7-layer-thick WSe2 film stacked AbA-BcB-CaC-AbA-BcB-CaC-AbA, stacking order: bottom → top, anions: uppercase by r²SCAN+rVV10 (remark: not checked against measurements) => VBM at Γ relative to the vacuum level above -5.140 eV, fraction of the VBM state localized on layer 1 from the bottom 0.00 %, fraction of the VBM state localized on layer 2 from the bottom 0.00 %, fraction of the VBM state localized on layer 3 from the bottom 2 %, fraction of the VBM state localized on layer 4 from the bottom 9 %, fraction of the VBM state localized on layer 5 from the bottom 30 %
a 6-layer stack of BN in Ab Bc Ab Bc Ab Bc stacking, sites lettered from the bottom, anions in capitals by r²SCAN+rVV10 (remark: not checked against measurements) => Ev(K) vs. top-surface vacuum level -5.976 eV, fraction of the VBM state localized on layer 1 from the bottom 97 %, fraction of the VBM state localized on layer 2 from the bottom 0.00 %, fraction of the VBM state localized on layer 3 from the bottom 2 %, fraction of the VBM state localized on layer 4 from the bottom 0.00 %, fraction of the VBM state localized on layer 5 from the bottom 0.00 %
parallel-stacked 4-layer WS2 with an AbA BcB AbA BcB sequence, stacking order: bottom → top, anions: uppercase by rev-vdW-DF2 (remark: not checked against measurements) => valence band edge referenced to the upper vacuum level -5.408 eV, energy of the conduction band bottom with the top-side vacuum level set to zero -4.279 eV
5-layer stack of MoS2 in AbA CaC BcB AbA BaB stacking, stacking order: bottom → top, anions: uppercase by optB86b-vdW (remark: not checked against measurements) => valence band edge referenced to the upper vacuum level -5.413 eV, energy of the conduction band bottom with the top-side vacuum level set to zero -4.485 eV
stack of α-In2Se3 (fourfold side up), α-In2Se3 (fourfold side down) and α-In2Se3 (fourfold side down) (bottom to top) in AcBbA CbBaC AbBcA stacking, stacking order: bottom → top, anions: uppercase by r²SCAN+rVV10 (remark: not checked against measurements; rough, as the gap is nearly or fully closed) => valence band maximum at 0.30 of the way from Γ to M relative to the upper vacuum level -6.705 eV, fraction of the VBM state localized on layer 1 from the bottom 0.00 %, fraction of the VBM state localized on layer 2 from the bottom 0.00 %, fraction of the VBM state localized on layer 3 from the bottom 100 %, conduction band edge at Γ with respect to the vacuum level above the slab -6.695 eV, wavefunction weight on layer 1 from the bottom at the conduction band edge Ec 43 %
AbA BcB AbA BcB AbA polytype of 5-layer MoSe2, stacking order: bottom → top, anions: uppercase by r²SCAN+rVV10 (remark: not checked against measurements) => VBM at Γ relative to the vacuum level above -5.200 eV, fraction of the VBM state localized on layer 1 from the bottom 6 %, fraction of the VBM state localized on layer 2 from the bottom 27 %, fraction of the VBM state localized on layer 3 from the bottom 35 %, fraction of the VBM state localized on layer 4 from the bottom 27 %, fraction of the VBM state localized on layer 5 from the bottom 6 %
AbA-BaB-AcA-stacked MoS2/WS2/WS2 heterotrilayer (bottom layer first), stacking sequence read from the bottom up, capital letters denote anions, lattice-matched by strain by HSE06 on r²SCAN+rVV10 geometries (remark: not checked against measurements) => VBM at Γ relative to the vacuum level above -5.673 eV, fraction of the VBM state localized on layer 1 from the bottom 11 %, fraction of the VBM state localized on layer 2 from the bottom 58 %, fraction of the VBM state localized on layer 3 from the bottom 31 %, energy of the conduction band bottom at K with the top-side vacuum level set to zero -4.249 eV, wavefunction weight on layer 1 from the bottom at the conduction band edge Ec 100 %